gas-phase reaction AlMeCl2(PMe3) → AlMeCl2 + PMe3
functional: PBE0-D3(BJ)
remark: this method missed its lab check
BDE at 298 K: 136.8 kJ mol⁻¹
reaction entropy ΔSr (298 K, 1 bar): 158 J/(mol K)

Ga vacancy near the interface of Al2O3 on GaN(0001), GaN side of interface 1, the Ga-face (0001) of GaN facing Al2O3, 6.1 Å in, 4 N neighbours
functional: hybrid DFT (HSE06)
remark: one site in one model; the defect moves or rebonds away from this site; not converged with the cell's size; a broken-symmetry spin state; this method missed its lab check
spacing of the (q/q−1) and (q+1/q) charge transition levels, U_eff = ε(q/q−1) − ε(q+1/q), at q = +2: 0.32 eV
spacing of the (q/q−1) and (q+1/q) charge transition levels, U_eff = ε(q/q−1) − ε(q+1/q), at q = +1: -0.60 eV

densified vitreous SiO2, reaction Si-O + H2O → Si-OH + H-O of one molecule with one Si-O bond, at a typical Si–O–Si linkage of 143°, breaking bond 1.61 Å, target Si bonded to 4 O, leaving O to 2 Si
functional: r2SCAN+rVV10
remark: the glass is a bond-switching model; other bonds change too
zero-point energy correction to the pre-reaction complex energy (relative to the free gas and the empty glass): 0.15 eV

a 3-atom Ta cluster on bare TaC(100), lowest form found, unreacted with the surface
functional: DFT-PBEsol
remark: the same calculation in r2SCAN+rVV10 missed its lab check; rests on an intact structure that is metastable against reacting with the surface
per-atom dissociation energy of the supported cluster into isolated adatoms: 1.32 eV
E_(N−1) + E1 − EN (adsorbed clusters and isolated adatom): 1.78 eV
formation energy per atom relative to the bulk metal: 1.83 eV
E_bind per atom, free-atom reference (positive = stable): 7.10 eV

aqueous-phase [ZrBr(OH)3(H2O)2], octahedral structure, 2S + 1 = 1
functional: B3LYP-D4/C-PCM with 12 explicit outer waters
average Zr–Br bond length: 2.818 Å
mean Zr–OH bond distance: 2.003 Å
mean Zr–O(water) bond distance: 2.300 Å
total number of HBs donated to the outer solvating waters: 6
hydrogen-bond number NHB (donor: outer waters, acceptor: solute): 4

the reaction SiHN(CH3)2* → SiN(CH3)2* + H* on W(110)
functional: rev-vdW-DF2
silicon-hydrogen distance in the activated complex (bond being broken): 1.95 Å
modulus of the imaginary harmonic frequency of the transition structure on a rigid slab: 418 cm-1
net Bader charge of the adsorbate at the transition state: -0.33 e

Al0.75Sc0.25N (wurtzite), Ca content 2.08% and Zr content 2.08% of cation sites, zero pressure, one Al34Sc12ZrCaN48 SQS
functional: DFT-PBEsol
remark: the same calculation in r2SCAN+rVV10 missed its lab check
electromechanical coupling coefficient k_t²: 17.8 %

cyclo[C(CH(CH3)2)CHCHC(CH2)CHCH]* → cyclo[C(C(CH3)2)CHCHC(CH2)CHCH]* + H* on Ru(0001)
functional: r2SCAN+rVV10//rev-vdW-DF2
remark: not checked against measurements
ΔE of reaction with adsorbates at infinite separation: -0.37 eV

the gas-phase reaction [Mg(NHMe)2]2 → 2 Mg(NHMe)2
functional: a collision-limit estimate on PBE0-D3(BJ)
remark: not checked against measurements
upper-limit estimate of log10(k∞ / s⁻¹) at T = 200 °C: -8.9
upper-limit estimate of log10(k∞ / s⁻¹) at T = 300 °C: -3.9
upper-limit estimate of log10(k∞ / s⁻¹) at T = 400 °C: -0.4

GaInO4Zn (space group R3m, rhombohedral), Ag_In center, under the most favourable growth conditions for the dopant, Δμ_Ag = 0 eV and Δμ_In = -2.98 eV relative to the elemental phases
functional: r2SCAN with HSE06 band edges
remark: not checked against measurements
defect formation energy at the valence band maximum (q = +2): 0.46 eV
defect formation energy at the valence band maximum (q = +1): 1.05 eV
defect formation energy at the valence band maximum (q = 0): 2.12 eV
defect formation energy at the valence band maximum (q = -1): 4.23 eV
defect formation energy at the valence band maximum (q = -2): 7.16 eV
formation energy ΔEf with the Fermi level at the center of the bandgap: 2.12 eV

isolated neutral N–Bi atom pair, lowest electronic state found, head-on collision, vs. center-of-mass energy
functional: scalar-relativistic MP2
remark: not checked against measurements; lacks spin-orbit coupling, which matters here
minimum internuclear distance at a collision energy of 1 eV: 1.531 Å
minimum internuclear distance at a collision energy of 3 eV: 1.479 Å
minimum internuclear distance at a collision energy of 10 eV: 1.361 Å
minimum internuclear distance at a collision energy of 30 eV: 1.189 Å
minimum internuclear distance at a collision energy of 100 eV: 0.944 Å
minimum internuclear distance at a collision energy of 300 eV: 0.711 Å

monoclinic O2Zr, C_O-V_O, charge -1, spin 1/2, on the O site with 4 Zr at a mean 2.21 Å and the O site with 3 Zr at a mean 2.09 Å, about C1 symmetry, nucleus: Zr with 6 O at 2.10 to 2.30 Å and 1 C at 2.19 Å, 6.19 Å from the atom with the most spin
functional: PBEsol on HSE06 geometries
remark: not checked against measurements
e²qQ/h (⁹¹Zr): -29.6 MHz

N vacancy near the interface of Al0.5Ga0.5N strained in-plane to the GaN(0001) lattice, interface 1: Ga-polar GaN(0001) in contact with Al0.5Ga0.5N, site 1.0 Å into Al0.5Ga0.5N with 1 Al and 3 Ga neighbours
functional: HISS
remark: one site in one model; shallow levels aren't counted
equilibrium charge state with EF = E_VBM of GaN: 3 e
stable charge state for the Fermi level at the GaN conduction band minimum: -1 e

gas-phase dissociative electron attachment e⁻ + AlCl3(PMe3) → AlCl2(PMe3) + Cl⁻
functional: ωB97M-V//ωB97X-D3(BJ)
remark: not checked against measurements
0 K thermochemical threshold energy: 1.81 eV

Li2AgIn (space group F-43m)
functional: DFT-PBEsol
remark: not checked against measurements
Sharvin conductance per unit area through the (001) plane: 0.790 ×10¹⁵ S/m²
Sharvin conductance per unit area through the (110) plane: 0.767 ×10¹⁵ S/m²
Sharvin conductance per unit area through the (111) plane: 0.790 ×10¹⁵ S/m²
orientation-averaged ballistic conductance per unit area: 0.782 ×10¹⁵ S/m²

amorphous In-Ga oxide (In:Ga = 1:2), O atom (neighbours Ga at 1.89 Å (which has 5 O), Ga at 2.07 Å (5 O), In at 2.09 Å (5 O), In at 2.22 Å (6 O); 3.97 Å from the defect) at an O vacancy (charge +2; the missing O was bonded to 2 In and 1 Ga; nearest metals Ga at 2.1 Å, In at 2.4 Å, In at 2.7 Å, Ga at 3.0 Å and Ga at 3.4 Å)
functional: LAK on r2SCAN geometries
remark: such values missed their lab check; a learned potential made the glass
oxygen-17 quadrupolar coupling C_Q: 1.76 MHz
EFG asymmetry parameter η: 0.44